Cu(111) with an adatom, reaction CuCl2* + pyridine(g) → CuCl2(py)* (py = pyridine) at the added Cu atom (originally bonded to 3 Cu), 1.37 nm² cell by rev-vdW-DF2//r²SCAN+rVV10 (remark: not checked against measurements; a state may be metastable) => reaction energy of the ligand's uptake -1.08 eV